rutile TiO2 (#136), Cu_Ti defect, net magnetization 2 μB (q = -1), 1 μB (q = -2) by DFT-r2SCAN (remark: depends on the cell's size; such barriers missed their lab check, and real ones can be far lower) => electron capture barrier from Marcus theory (initial charge state -1) 0.34 eV
α-quartz SiO2, B_i defect, net magnetization 0 μB (q = -1), 1 μB (q = -2), metastable geometry for q = -2 by DFT-r2SCAN (remark: from an extrapolated curve; such barriers missed their lab check, and real ones can be far lower) => electron capture barrier from Marcus theory (initial charge state -1) 0.30 eV
zinc-blende InP (F-43m), Nb on In's site, net spin 0 μB at charge +2 and 1 μB at charge +1 by DFT-r2SCAN (remark: such barriers missed their lab check, and real ones can be far lower) => electron capture barrier from Marcus theory (initial charge state +2) 1.02 eV, classical activation energy for hole capture at charge +1, from the CC diagram 0.00 eV, hole capture barrier from Marcus theory (initial charge state +1) 0.00 eV
4H-SiC, V_C–F_C pair, on two quasi-cubic C lattice sites, total spin moment 1 μB in the 0 charge state and 0 μB in the -1 charge state by DD-r2SCAN (remark: other motions may carry the capture; the carrier changes its orbital on the way; one vibration describes it poorly; such barriers missed their lab check, and real ones can be far lower) => electron capture barrier from Marcus theory (initial charge state 0) 0.07 eV
wurtzite GaN (#186), Ta_i defect, net magnetization 0 μB (q = +3), 1 μB (q = +2) by DFT-HSE06 (remark: the same atoms are lower as another defect; such barriers missed their lab check, and real ones can be far lower) => electron capture barrier from Marcus theory (initial charge state +3) 0.05 eV, classical activation energy for hole capture at charge +2, from the CC diagram 2.33 eV, hole capture barrier from Marcus theory (initial charge state +2) 0.98 eV
tetragonal SrTiO3 (I4/mcm), Os on Ti's site, net spin 0 μB at charge +4 and 1 μB at charge +3 by DFT-r2SCAN (remark: the carrier changes its orbital on the way; depends on the cell's size; may include a distortion of the host itself; such barriers missed their lab check, and real ones can be far lower) => electron capture barrier from Marcus theory (initial charge state +4) 0.59 eV, classical activation energy for hole capture at charge +3, from the CC diagram 0.01 eV, hole capture barrier from Marcus theory (initial charge state +3) 0.02 eV
beta-Ga2O3, V_Ga–S_O pair, CN(Ga site) = 4 O at 1.84 Å on average, CN(O site) = 3 Ga at 1.91 Å on average, total moment 0 μ_B in the -1 charge state and 1 μ_B in the -2 charge state, using the metastable structure of the -1 charge state by DD-r2SCAN (remark: the same atoms are lower as another defect; a lower electronic state was found; one charge is never the lowest (negative U); one vibration describes it poorly; other motions may carry the capture; the host also self-traps holes; from an extrapolated curve; such barriers missed their lab check, and real ones can be far lower) => hole capture barrier from Marcus theory (initial charge state -2) 0.01 eV
hexagonal La2O3, Bi_La defect, net magnetization 1 μB (q = -1), 0 μB (q = -2) by DD-r2SCAN (remark: one charge is never the lowest (negative U); the same atoms are lower as another defect; the host also self-traps holes; such barriers missed their lab check, and real ones can be far lower) => hole capture barrier from Marcus theory (initial charge state -2) 1.86 eV
monoclinic ZrO2, N_i defect, net magnetization 0 μB (q = +3), 1 μB (q = +2) by DD-r2SCAN (remark: such barriers missed their lab check, and real ones can be far lower) => electron capture barrier from Marcus theory (initial charge state +3) 1.96 eV
ZrHfO4 (#7), Rh_Hf defect, net magnetization 1 μB (q = -4), 0 μB (q = -5), metastable geometry for q = -5 by DFT-r2SCAN (remark: it has rearranged away from the named sites; one charge is never the lowest (negative U); the host also self-traps holes; such barriers missed their lab check, and real ones can be far lower) => hole capture barrier from Marcus theory (initial charge state -5) 2.46 eV
cubic Y2O3 (Ia-3), Hf on Y's site, on the Y site with 6 O neighbours at a mean 2.28 Å, net spin 1 μB at charge 0 and 0 μB at charge -1, in a metastable form at charge 0 by DFT-r2SCAN (remark: from an extrapolated curve; such barriers missed their lab check, and real ones can be far lower) => electron capture barrier from Marcus theory (initial charge state 0) 0.22 eV
rutile GeO2 (#136), Hg_Ge defect, net magnetization 2 μB (q = 0), 1 μB (q = -1) by DD-r2SCAN (remark: such barriers missed their lab check, and real ones can be far lower) => electron capture barrier from Marcus theory (initial charge state 0) 1.05 eV, classical activation energy for hole capture at charge -1, from the CC diagram 0.62 eV, hole capture barrier from Marcus theory (initial charge state -1) 0.49 eV
rhombohedral AlLaO3 (#167), Fe_Al defect, net magnetization 5 μB (q = 0), 4 μB (q = -1) by HISS (remark: such barriers missed their lab check, and real ones can be far lower) => electron capture barrier from Marcus theory (initial charge state 0) 0.26 eV, classical activation energy for hole capture at charge -1, from the CC diagram 1.97 eV, hole capture barrier from Marcus theory (initial charge state -1) 1.94 eV
zircon (ZrSiO4), N_O defect, net magnetization 2 μB (q = +3), 1 μB (q = +2), metastable geometry for q = +2 by DFT-r2SCAN (remark: one charge is never the lowest (negative U); the same atoms are lower as another defect; such barriers missed their lab check, and real ones can be far lower) => electron capture barrier from Marcus theory (initial charge state +3) 1.23 eV, classical activation energy for hole capture at charge +2, from the CC diagram 0.06 eV, hole capture barrier from Marcus theory (initial charge state +2) 0.07 eV
zinc-blende GaP (F-43m), Pd on Ga's site, net spin 3 μB at charge 0 and 2 μB at charge -1 by DD-r2SCAN (remark: the spin is unsure; such barriers missed their lab check, and real ones can be far lower) => electron capture barrier from Marcus theory (initial charge state 0) 2.33 eV, hole capture barrier from Marcus theory (initial charge state -1) 0.57 eV
wurtzite AlN (#186), Re_Al defect, net magnetization 5 μB (q = -1), 4 μB (q = -2), metastable geometry for q = -2 by DD-r2SCAN (remark: the carrier changes its orbital on the way; such barriers missed their lab check, and real ones can be far lower) => electron capture barrier from Marcus theory (initial charge state -1) 0.00 eV
diamond cubic Si, Si_i–Bi_Si pair, net magnetization 0 μB (q = +3), 1 μB (q = +2) by DFT-HSE06 (remark: one charge is never the lowest (negative U); the pair isn't bound at some charges; the carrier changes its orbital on the way; such barriers missed their lab check, and real ones can be far lower) => electron capture barrier from Marcus theory (initial charge state +3) 0.32 eV, classical activation energy for hole capture at charge +2, from the CC diagram 0.00 eV, hole capture barrier from Marcus theory (initial charge state +2) 0.01 eV
monoclinic HfO2 (P21/c), Si on Hf's site next to W on Hf's site, net spin 0 μB at charge +2 and 1 μB at charge +1 by DD-r2SCAN (remark: such barriers missed their lab check, and real ones can be far lower) => electron capture barrier from Marcus theory (initial charge state +2) 1.18 eV
zinc-blende AlAs (F-43m), Al on As's site, net spin 0 μB at charge +4 and 1 μB at charge +3 by HISS (remark: one charge is never the lowest (negative U); such barriers missed their lab check, and real ones can be far lower) => electron capture barrier from Marcus theory (initial charge state +4) 0.91 eV, classical activation energy for hole capture at charge +3, from the CC diagram 0.03 eV, hole capture barrier from Marcus theory (initial charge state +3) 0.02 eV
rutile SnO2 (P42/mnm), Cu on Sn's site, net spin 3 μB at charge 0 and 2 μB at charge -1 by DFT-HSE06 (remark: the spin is unsure; from an extrapolated curve; such barriers missed their lab check, and real ones can be far lower) => electron capture barrier from Marcus theory (initial charge state 0) 0.30 eV, classical activation energy for hole capture at charge -1, from the CC diagram 0.01 eV, hole capture barrier from Marcus theory (initial charge state -1) 0.01 eV
corundum (Al2O3), Na_Al defect, net magnetization 3 μB (q = +1), 2 μB (q = 0) by DD-r2SCAN (remark: the spin is unsure; such barriers missed their lab check, and real ones can be far lower) => hole capture barrier from Marcus theory (initial charge state 0) 0.01 eV